Computed values

At the r2SCAN+rVV10 level, orthorhombic InGaN2(100) [wurtzite (11-20)]/hexagonal CuAlO2(10-10), fit 2 shows a work of separation of 0.872 J/m², a shortest distance across of 1.82 Å and an interface dipole of 0.622 eV. According to r2SCAN+rVV10, P63/mmc PtSb(10-10) on F-43m ZnSe(110) (remark: this method failed a lab check: work of separation) has a work of separation of 0.534 J/m². At the r2SCAN+rVV10 with HSE06 band edges level, cubic VFeSb(110) deposited on cubic ZrO2(110) shows a valence offset (film less substrate) of 3.04 eV and a conduction offset (film less substrate) of -0.515 eV. According to r2SCAN+rVV10, cubic ThN(100)/tetragonal WSi2(001) has a work of separation of 2.57 J/m², a shortest distance across of 2.90 Å and a contact potential of -1.97 eV.